DFT results

At the PBE0 level, chalcopyrite AgInSe$_{2}$ in I$\bar{4}$2d, No. 122 shows a calculated band gap of 1.57 eV. Measurements on it find a band gap of 1.23 eV (chalcopyrite). At the BLYP+D3 level, monoclinic C2 Li1 O2 in C2/m, No. 12 shows a calculated band gap of 2.20 eV. At the GW (G₀W₀@HSE06) level, Li2BaSiO4 in I-42m (+2% biaxial strain in the (100) plane) shows a calculated band gap of 7.31 eV. According to HSE06, trigonal Al1 Cr2 in P$\bar{3}$m1, No. 164 (parallel spin alignment) has a calculated band gap of 0.00 eV. At the HSE06 level, rhombohedral Ag2 In1 La4 Zn1 in R$\bar{3}$m, No. 166 shows a calculated band gap of 0.00 eV. At the HSE06 level, tetragonal Ag1 In1 Mn1 Te2 in I$\bar{4}$m2, No. 119 shows a calculated band gap of 0.81 eV. At the BEEF-vdW level, GeI3 in R-3 (on the lattice of GeBr3) shows a calculated band gap of 1.71 eV. At the r2SCAN level, rhombohedral F6 Ru1 Y1 in R$\bar{3}$m, No. 166 (in the unit cell of RuAuF$_{6}$) shows a calculated band gap of 0.00 eV. At the r2SCAN level, hexagonal Ni1 Pd1 Si1 Sr1 in P$\bar{6}$m2, No. 187 shows a calculated band gap of 0.00 eV. According to HSE06, Ba2FeF6 in I4/mmm (spins ferromagnetic) has a calculated band gap of 3.82 eV. According to PBEsol, Ti3MoPd2 in P-3m1 (at 12 GPa) has a calculated band gap of 0.00 eV. According to MN12-SX, monoclinic C$_{2}$H$_{10}$N$_{2}$OSe$_{3}$W in P2$_{1}$/c, No. 14 (in the unit cell of C$_{2}$H$_{10}$N$_{2}$OS$_{3}$W) has a calculated band gap of 2.78 eV. At the LDA level, rhombohedral Bi1 Se2 in R$\bar{3}$m, No. 166 shows a calculated band gap of 0.00 eV. At the HSE06 level, Ti2W3 in R-3m shows a calculated band gap of 0.00 eV. At the PBEsol level, Ti4CoAl3 in Cm (+0.5% biaxial strain in the (001) plane) shows a calculated band gap of 0.00 eV. At the HSE06 level, tetragonal Bi1 Rh4 Zn3 in I4/mmm, No. 139 shows a calculated band gap of 0.00 eV.